Calculated properties

Q: What does r2SCAN+rVV10//rev-vdW-DF2 give for the step CH₃CH₂OH* → CH₂CH₂OH* + H* on hfac-precovered Ru(0001) (1.3 hfac/nm²) (1.59 nm² cell, hfac: hexafluoroacetylacetonate) (remark: not checked against measurements)?
A: The reaction energy E_rxn, non-interacting separate adsorbates is -0.25 eV.

Task: estimate the harmonic transition-state theory on rev-vdW-DF2 result for the reaction HCOOH* → COOH* + H* on Ir(111) precovered with 1.9 (MeCp) per nm² (1.61 nm² cell) (remark: this method missed its lab check on clean surfaces' barriers).
Answer: lg(k_fwd/s⁻¹) at 200 °C 8.1, lg(k_fwd/s⁻¹) at 300 °C 8.7, lg(k_fwd/s⁻¹) at 400 °C 9.1 and 300 °C reverse rate constant per site at unit coverages, log10(k/s⁻¹) 1.8

Task: estimate the DFT (r2SCAN) result for diffusion of Ni within the plane of the Σ3 (112)/[1-10] symmetric tilt GB of FCC Al (remark: this method missed its lab check; may depend on the cell's width).
Answer: Ni interstitial(cy) migration barrier along [11-1] 1.59 eV

Task: estimate the r2SCAN+rVV10 on r2SCAN geometries result for an extra Ni atom in phosphosilicate glass with one P to eight Si (charge 0, mean over cells' lowest sites) (remark: not checked against measurements; the glass is a bond-switching model).
Answer: insertion energy relative to bulk Ni 2.29 eV and insertion energy relative to an isolated Ni atom -2.56 eV

Q: What does r2SCAN ΔSCF on r2SCAN+rVV10 geometries give for a surface Ta atom (bonded to 5 N, and to F of the adsorbate; 0.5 Å below the adsorbate-free surface's top heavy atom) beside reacted CH3F (split into CH3 (on Ta) and F (on Ta)) on bare, distorted (100) surface of cubic TaN (coverage 0.65 per nm²) (remark: its lab check passed, but had no case like this; the thin slab distorts; the surface is metastable, as it has a lower form; the slab is probably too thin, so it may be 0.4 eV off; its calibration, in a metal, may not carry over; other products may be lower)?
A: The BE(Ta 4f7/2) relative to the Fermi edge with single-line experimental calibration is 24.45 eV.

Q: What does HISS give for O interstitial defect in amorphous InGaZnO₄, cooling rate = 270 K/ps (at a site where it rests at charge 0 as a peroxide ion, with O bonded to Zn at 2.00 Å, In at 2.09 Å, and O bonded to In at 2.12 Å, Zn at 2.27 Å, Zn at 2.32 Å) (remark: a learned potential made the glass; not checked against measurements, and a related check on crystals missed; a single hole may be bound too weakly; one site in one model; includes a lasting rearrangement of the glass)?
A: The (-/2-) charge transition level below the CBM is 1.80 eV and the (-/2-) charge transition level above the VBM is 1.34 eV.

Task: estimate the HSE06 on r2SCAN geometries result for an O atom (bonded to 4 Zn; 3.49 Å from the defect) at interstitial H (charge +1; as a hydroxyl; nearest metals Zn at 2.4 Å, Zn at 2.5 Å, Zn at 2.5 Å, Zn at 2.6 Å and Zn at 2.6 Å) in amorphous InZnO_x (In/Zn = 1/5) (remark: such values missed their lab check; a learned potential made the glass; includes a lasting rearrangement of the glass).
Answer: NQCC C_Q for ¹⁷O -0.94 MHz

Q: What does PBE0-D3(BJ)/SMD//B3LYP-D4 give for Si-F cleavage by OH⁻(aq) in Si(OH)₃-F (6 further explicit waters, etchant at 1 mol/L, associative path) (remark: this method missed its lab check)?
A: The overall free-energy barrier ΔG‡ (25 °C, largest climb from the reactants or any earlier minimum) is 59.8 kJ mol⁻¹ and the decadic logarithm of the Eyring–Polanyi rate per bond in s⁻¹ at 25 °C with etchant at 1 mol dm⁻³ is 2.3.

Task: estimate the HSE06 on r2SCAN geometries result for an In atom (bonded to 5 O; 3.90 Å from the defect) at an O vacancy holding two H (charge 0; as one H on metal and a hydroxyl; the missing O was bonded to 2 In and 1 Ga; nearest metals Ga at 1.9 Å, In at 2.3 Å, In at 2.5 Å, Zn at 3.2 Å and Zn at 3.8 Å) in amorphous In-Ga-Zn-O (In:Ga:Zn = 5:1:6) (remark: such values missed their lab check, which had only other elements; a learned potential made the glass; it may ionize in a larger cell; the sign means little, as η is near 1).
Answer: QCC C_Q for In-115 -426 MHz

Q: What does optB88-vdW on rev-vdW-DF2 geometries give for an ordered monolayer of the thiol C6H5F9S (R-SH → RS* + ½ H2, R = 1H,1H,2H,2H-perfluorohexyl) on unfunctionalized NiAl(110) (2.47 molecules per nm², 2 per cell) (remark: this kind of calculation missed its lab check; such changes were mostly too negative; noisy by about 0.05 eV)?
A: The Φ_coated − Φ_uncoated is -0.04 eV.

Task: estimate the harmonic transition-state theory on optB88-vdW//rev-vdW-DF2 result for the reaction (MeCp)* → cyclo[C(CH2)CHCHCHCH]* + H* on Al-terminated D023-ZrAl3(110) (remark: the same calculation in rev-vdW-DF2 missed its lab check on barriers).
Answer: lg(k_fwd/s⁻¹) at 200 °C 0.2, lg(k_fwd/s⁻¹) at 300 °C 2.3, lg(k_fwd/s⁻¹) at 400 °C 3.7 and 300 °C reverse rate constant per site at unit coverages, log10(k/s⁻¹) 4.4

Task: estimate the hybrid DFT (HSE06) result for a V_N carrying 2 extra H atoms near the Si₃N₄ interface with the polar faces of GaN (1.4 Å into the amorphous Si3N4 from interface 2, the N face, (000-1), of GaN against Si3N4) (remark: one site in one model; not checked against measurements).
Answer: total energy gain from adding 2 free H atoms, charge state +1 throughout 6.05 eV and Eb relative to 2 isolated H atoms (Eb > 0 if bound), EF at the conduction band minimum of GaN 5.14 eV

Task: estimate the harmonic transition-state theory on RPBE//rev-vdW-DF2 result for the reaction Mo((CH3)3CN)2Cl2* → Mo((CH3)3CN)Cl2* + (CH3)3CN* on Mo(110) precovered with 24.0 B per nm² (1.75 nm² cell) (remark: the barrier may be far too high, as the path may not begin at the reactant's lowest pose; the search may have missed a lower arrangement of the layer; may be too fast, as any rise to the separated fragments isn't counted).
Answer: log10 of the reaction probability per incident gas molecule at 300 °C -16.9

Task: estimate the transition-state theory on HSE06-D3(BJ)//r2SCAN+rVV10 with a ωB97M-V cluster correction result for the etch step (*O)3Si(OH) + HCl(g) → (*O)3SiCl + H2O(g) (HCl replacing OH) on amorphous SiO₂ surface with OSiMe3 and OH coverages of 2.1 and 2.1 nm⁻², respectively (at the Si that starts bonded to O at 1.60, O at 1.61, O at 1.62 and O at 1.65 Å, whose 1.62 Å bond breaks, 1.45 nm² cell) (remark: r2SCAN+rVV10 missed its lab check on barriers; one patch of a glass that a learned potential made; one site of one small amorphous model).
Answer: log10(r/s⁻¹) for barrier crossing per vacant site from the gas at 1 Torr and 25 °C -17.2, log10(r/s⁻¹) for barrier crossing per vacant site from the gas at 1 Torr and 250 °C -8.9, log10(r/s⁻¹) for barrier crossing per vacant site from the gas at 1 Torr and 600 °C -4.4, log10 k (k in s⁻¹, reaction from the adsorbed state, 25 °C) -10.9 and log10 k (k in s⁻¹, reaction from the adsorbed state, 250 °C) -1.0

Task: estimate the DFT-PBEsol result for an individual Al atom on the (211) surface of W.
Answer: minimum adatom–W distance in the ground-state adsorption geometry 2.61 Å, height h at the preferred adsorption site, above the top atom of the clean surface 1.23 Å, Bader partial charge at the energetically preferred site 0.67 e and absolute value of the Hirshfeld-projected spin moment on the adatom, most stable site 0.00 μB

Q: What does DFT (r2SCAN) give for a Si-on-Hf antisite defect adjacent to a P substitutional on Si in zircon-type hafnium silicate (in its lowest form at each charge) (remark: the supercell may bias an open shell's anisotropy; not checked against measurements)?
A: The algebraically smallest eigenvalue of Pij, the elastic dipole tensor, in the 0 charge state (positive if the crystal expands) is -7.6 eV, the second-largest principal component of the elastic dipole tensor for charge state 0 (positive if the defect expands the lattice) is -2.5 eV and the elastic dipole tensor, max. principal value (q = 0, > 0 for expansion) is 4.4 eV.

Q: What does rev-vdW-DF2 give for CH3CHCHC(CH3)O adsorbed on Al/Cu-terminated η2-CuAl(001) (axes b < c < a) (remark: this method missed its lab check)?
A: The adsorption energy E_ads (negative = bound) is -2.83 eV and the reaction energy to form it from the gases CH₄, H₂O and H₂ is 2.57 eV.

Q: What does hybrid DFT (HSE06) give for Ge on Si's site near the interface of pseudomorphic Si0.75Ge0.25 on Si(001) (2.0 Å into the Si from interface 1, at a site bonded to 4 Si) (remark: one site in one model; shallow levels aren't counted)?
A: The lowest-energy charge state over the entire Si₀.₇₅Ge₀.₂₅ bandgap is 0.00 e.

Q: What does DFT-PBEsol give for a single Ni adatom on Rh(111) under 3% of biaxial compression (remark: functionals disagree on its spin)?
A: The closest Rh separation at the diffusion saddle point (lowest-barrier hop) is 2.31 Å, the Δz from the clean surface's topmost atom, at the saddle point of the hop with the lowest activation energy is 1.86 Å, the QTAIM (Bader) charge at the saddle point of the lowest-barrier hop is 0.19 e and the absolute Hirshfeld spin moment of the adatom at the saddle point of the easiest hop is 0.00 μB.

Task: estimate the ωB97M-V/SMD//B3LYP-D4 result for H₃O⁺-assisted cleavage of the Zr–N bond in ZrF₃-NHZr(OH)₃ (a model cluster for the oxidized zirconium nitride surface) by HF in water (3 further explicit waters, etchant at 1 mol/L, its parts already together, a path on which the metal first binds the new group) (remark: this method missed its lab check; the metal has fewer neighbors than in many solids, so may react far more easily than its film; the metal may hold too few waters; ωB97M-V's barriers on metals are below measured ones; forms with a further bridge, which can be much lower, were left out).
Answer: overall free-energy barrier ΔG‡ (25 °C, largest climb from the reactants or any earlier minimum) 46.4 kJ mol⁻¹ and per-bond log10 TST rate (rate in s⁻¹) for 1 M preassociated etchant at T = 25 °C 4.7

Task: estimate the scalar-relativistic r2SCAN result for an isolated pair of neutral Ta and Hg atoms (lowest electronic state found, spin-unrestricted).
Answer: Nα − Nβ at R = 2.8 Å 3

Task: estimate the DFT-PBEsol result for Ba- and Nb-codoped o-HfO₂ (Pca2₁), Ba at 6.25% and Nb at 12.5% of the cation sublattice (stress-free, one quasi-random Hf26Nb4Ba2O64 cell) (remark: not checked against measurements).
Answer: a 5.266 Å, b 5.060 Å and c-axis lattice constant 5.068 Å

Q: What does HSE06 ΔSCF on r2SCAN+rVV10 geometries give for an F atom (in C5H2F5O2; bonded to C, and to Al of the surface) of reacted hexafluoroacetylacetone (enol) (split into C5H2F5O2 (on Al and N) and F (on Al)) on bare AlN(10-10) (coverage 1.08 per nm²) (remark: not checked against measurements; other products may be lower)?
A: The F 1s binding energy shift with respect to F bonded to C in Hhfac vapor, average of 3 like atoms is -1.53 eV.

Q: What does DFT (r2SCAN) give for a Be substitutional on Ga adjacent to an As substitutional on N in alpha-gallium nitride (charge -1, atom: Ga with 3 N at 1.94 to 1.95 Å and 1 As at 2.26 Å, 2.3 Å from the defect)?
A: The ground-state q_Bader(Ga) is 1.37 e and the Bader charge difference Δq of Ga (defective minus pristine crystal) is -0.24 e.